First-principles data

Formula  Symmetry  System  Theory  Lattice constant a [Å]  Lattice constant c [Å]  Mean distance from the doped site to its 6 nearest neighbours [Å]  Change in volume per atom [%]
PbSnSSe  R3m  In substituting for Sn, 1 in 7  PBE  4.273  20.93  3.007  -1.472